formula  method  shortest distance to an Ru atom at the transition state of the lowest-barrier hop [angstrom]  transition-state height above the clean surface's topmost atom, for the lowest-barrier hop [angstrom]  atoms-in-molecules (AIM) charge at the saddle point of the minimum-barrier hop [e]  abs(μ_spin) on the adatom (Hirshfeld, easiest-hop saddle) [μB]
isolated Ga adatom on Ru(10-10)  GGA-PBEsol  2.39  1.57  0.24  0.00